Calculated properties

* an As dangling bond (backed by one As, one Ga and one In) near the interface of Al2O3 on As-terminated In0.5Ga0.5As(001), 1.4 Å into the In0.5Ga0.5As from interface 2, the lower As-terminated (001) face of In0.5Ga0.5As against Al2O3, total charge 0, reaction: among the atoms of As• + H2S, a step that forms As-S: DFT-r2SCAN (remark: one path at one site in one model; a more direct path may be much lower; a doubtful saddle; no saddle lies above both ends; not checked against measurements) energy of the transition state relative to the neutral dangling bond alone and H2S in the gas -0.18 eV